Ge₃Si₅ in P3m1, #156, -1% biaxial strain in the (0001) plane by PBEsol => out-of-plane strain normal to (0001) 0.354 %
rock-salt NaF in Fm-3m, #225, -2% biaxial strain in the (111) plane by PBE0@PBE => theoretical bandgap 9.15 eV; vs experimental value: unstrained NaF (NaCl structure, Fm-3m): band gap 11.6 eV
intermetallic Ta₂Ru₂IrCo₃ in C2/m, #12, +1.5% biaxial strain in the (001) plane, other dimensions held by PET-MAD-S 1.6 (machine-learned potential) => elastic strain energy 11.00 meV per atom, half-trace of the in-plane stress tensor (compression negative) 8.466 GPa
GaIn₅P₃As₃ in P3m1, #156 by HSEsol => theoretical bandgap 0.65 eV
GeSb₂S₄ in R3m, #160, at 6 GPa by GW (G0W0@PBEsol) (remark: doubtful: the step to a band edge, which was taken from another method's bands, may not hold here) => theoretical min. direct gap 0.260 eV
Mo3Fe3Al2C2 in P-4m2 by MACE-MPA-0 (machine-learned potential) => volume per atom 12.3 Å^3/atom
lanthanum scandium nickel oxide (LaScNiO₄) in I4mm, #107 by PBE => net magnetization 0.08 Bohr magnetons per atom
Sc₄Te₂Se in R-3m, #166 by WC => N(E) within ~0.2 eV of EF 0.984 states/eV per atom